Zn₃CdSe₂Te₂ [R3m, No. 160] by GGA-PBEsol → ΔEf -0.46 eV atom⁻¹
Nb₂ZrN₃ [P6̄m2, No. 187] by r2SCAN+SOC → ΔEf -1.48 eV atom⁻¹